First-principles data

According to r2SCAN+rVV10, Li3TeI (space group P21/m, monoclinic) has a calculated smallest direct band-gap energy Eg,dir of 3.25 eV.

According to r2SCAN+D4, S2O3F4 (space group P-1, triclinic) has an atomic volume of 14.2 Å3/atom.